crystal; case; theory; remark; result
substitutional O on the C site with added H near the SiO₂/4H-SiC{0001} interface; 4.2 Å into the 4H-SiC from interface 1, the Si face, (0001), of 4H-SiC against SiO2; HISS; "one site in one model; a metastable level in HSE06; the same calculation in HSE06 missed its lab check"; transition level above valence band of 4H-SiC (+3/+2) 1.67 eV
Si vacancy near the Al₂O₃/4H-SiC(0001) interface; 5.9 Å into the 4H-SiC from interface 1, the Si face, (0001), of 4H-SiC against Al2O3, at a site bonded to 4 C; HSE06 hybrid DFT; "one site in one model; one charge is only metastable; this method missed its lab check"; "transition level above valence band of 4H-SiC (-3/-4) 3.16 eV; transition level below conduction band of 4H-SiC (-3/-4) -0.03 eV; transition level above valence band of amorphous Al2O3 (-3/-4) 4.66 eV; transition level below conduction band of amorphous Al2O3 (-3/-4) 0.78 eV"